HSE06+D3(BJ) run on XeC2O4F2 (C2/m), at 3 GPa finished: electron band mass = 1.87 m_0
TPSS run on Cr2CN (Pmmn) finished: mean density of states in a window of roughly ±0.4 eV centred on EF = 0.521 states/eV per atom
rVV10 run on Hf3Te2 (I4/mmm) finished: mean density of states in a window of roughly ±0.2 eV centred on EF = 0.533 states/eV per atom
PBEsol run on Ga2S2Te (I41md) finished: computed energy band gap = 1.99 eV
PBEsol run on K2BrI (P4/mmm) finished: bulk modulus B = 14 GPa
r2SCAN+D3(BJ) run on SiSe2 (P63/mmc) (remark: doubtful: it relaxed to a cell whose proportions differ from the given one's by over 8%) finished: E_f = 0.04 eV per atom; vs observed: SiSe2 (phase not stated): formation enthalpy = -177.6 kJ/mol, or -0.6136 eV/atom (single crystal, 298.15 K, fluorine combustion calorimetry)
HSE06 run on NaLaAg2Cl6 (R3), at 6 GPa finished: computed energy band gap = 4.27 eV
r²SCAN run on TaPd4Au3 (I4/mmm) finished: density = 15.38 g/cm^3, average nearest-neighbor distance ⟨dNN⟩ = 2.778 Å, a-axis length = 4.039 Å, unit-cell edge length c = 15.85 Å, average of the 12 shortest interatomic distances from the Ta site = 2.787 Å